According to HSE06@PBE, a nanosheet of SnSb2Te4 has an electron affinity of 4.2 eV. At the PBEsol level, a nanosheet of LiBiCl4 shows an electron affinity of 4.6 eV. At the PBEsol level, a nanosheet of Hf2TeSeS2 (+0.5% biaxial strain in its plane) shows an electron affinity of 5.0 eV. At the r2SCAN+D4 level, a nanosheet of InS (+1.6% uniaxial strain in its plane, at right angles to a shortest lattice vector, other dimensions held) shows an electron affinity of 4.6 eV. According to PBE0@PBE, a nanosheet of BiSbSe3 (+4.8% biaxial strain in its plane) has an electron affinity of 5.2 eV. According to PBEsol, a nanosheet of GeSnSe4 has an electron affinity of 5.5 eV. According to r2SCAN, a nanosheet of W2S3Se (remark: doubtful) has an electron affinity of 3.7 eV. At the RPBE level, a nanosheet of MoSe2 shows an electron affinity of 3.9 eV. At the MS2 level, a nanosheet of In6Se5S (+1% biaxial strain in its plane) shows an electron affinity of 4.4 eV. According to PBEsol, a nanosheet of SnPtS4 has an electron affinity of 4.9 eV. According to r2SCAN, a sheet of Ge2TeSe (remark: doubtful) has an electron affinity of 3.4 eV. At the PBE level, a nanosheet of Bi2SSe2 shows an electron affinity of 5.1 eV. At the r2SCAN level, a nanosheet of In4TeSe2S (remark: doubtful) shows an electron affinity of 4.1 eV. At the HSE06@PBE level, a nanosheet of WMoSe4 (+1.5% biaxial strain in its plane) shows an electron affinity of 3.4 eV. According to PBE, a nanosheet of ZrS2 (on the lattice of ZrSe2) has an electron affinity of 5.1 eV. At the PW91 level, a nanosheet of AgBiCl4 shows an electron affinity of 4.7 eV. At the optB88-vdW level, a nanosheet of Bi2OSe2 shows an electron affinity of 4.5 eV. At the r2SCAN+rVV10 level, a nanosheet of CdSeMoO6 shows an electron affinity of 5.1 eV. At the HSE06@PBE level, a nanosheet of MoW3Se8 shows an electron affinity of 3.4 eV. At the PBEsol+D3(BJ) level, a nanosheet of InSe (+2% biaxial strain in its plane) shows an electron affinity of 4.4 eV. According to r2SCAN, a nanosheet of W2SSe3 (remark: doubtful) has an electron affinity of 3.9 eV. At the HSE06@PBE level, a sheet of In5GaSe6 (remark: doubtful) shows an electron affinity of 4.0 eV. At the HSE06@PBE level, a nanosheet of Hf3S5Te (remark: doubtful) shows an electron affinity of 4.6 eV. At the HSE06@PBE level, a sheet of Ca2SnSe6O (remark: doubtful) shows an electron affinity of 4.1 eV.